DFT results

According to r²SCAN+rVV10, R-3 MgTiO3(10-14) on Pnma GdGaO3(100) has a work of separation per unit area of 2.17 J/m², a minimum distance across the interface d_min of 1.97 Å and a potential step due to the interface dipole of 0.43 eV.
According to r²SCAN+rVV10, the CuAu (101)/NbB (111) interface has an interface separation energy of 3.16 J/m², a work of adhesion Wad (at most 2γ_metal) of 2.81 J/m², a contact angle of 0 degrees and an interfacial separation of 1.93 Å.
At the r²SCAN+rVV10 level, YRh2 (110) [Fd-3m] deposited on AlP (110) [F-43m] (remark: this method failed a lab check: work of separation) shows a work of separation per unit area of 2.81 J/m².
According to r²SCAN+rVV10, RuAs2 (010) [Pnnm] deposited on AlInN2 (100) [Pmc21] [wurtzite (11-20)] has a work of separation per unit area of 1.52 J/m², a minimum distance across the interface d_min of 1.87 Å and a potential step due to the interface dipole of 0.22 eV.
At the r²SCAN+rVV10 level, ZnGeAs2 (110) [I-42d] deposited on Mg2Ge (110) [Fm-3m] shows a work of separation per unit area of 1.30 J/m², a minimum distance across the interface d_min of 2.50 Å and a potential step due to the interface dipole of 0.72 eV.
At the r²SCAN+rVV10 level, the AgMg (110)/Hf-ended SrHfO3 (101) interface (remark: this method failed a lab check: a work of adhesion's change between two substrates) shows an interface separation energy of 1.09 J/m², a work of adhesion Wad (at most 2γ_metal) of 1.09 J/m² and a contact angle of 90 degrees.
According to r²SCAN+rVV10, TaSi2 (10-10) [P6422] deposited on ErNiSb (100) [F-43m] (remark: this method failed a lab check: work of separation) has a work of separation per unit area of 2.78 J/m².
According to r²SCAN+rVV10, MgH2 (101) [P42/mnm] deposited on NbBO4 (110) [I41/amd] has a work of separation per unit area of 2.15 J/m² and a minimum distance across the interface d_min of 1.81 Å.
According to r²SCAN+rVV10, Im-3m Nb(110) on Fddd Sc2S3(001) (remark: this method failed a lab check: work of separation) has a work of separation per unit area of 2.01 J/m².
According to r²SCAN+rVV10, MoS2 (0001) [P63/mmc] deposited on CaF2 (111) [Fm-3m] has a work of separation per unit area of 0.24 J/m², a minimum distance across the interface d_min of 3.02 Å and a potential step due to the interface dipole of 0.14 eV.
According to r²SCAN+rVV10, PbTiO3 (100) [P4mm] deposited on Xe (111) [Fm-3m] has a work of separation per unit area of 0.23 J/m², a minimum distance across the interface d_min of 3.44 Å and a potential step due to the interface dipole of 0.48 eV.
According to r²SCAN+rVV10, ZnGeP2 (110) [I-42d] deposited on GeF2 (100) [P212121] has a work of separation per unit area of 0.54 J/m², a minimum distance across the interface d_min of 1.83 Å and a potential step due to the interface dipole of 0.40 eV.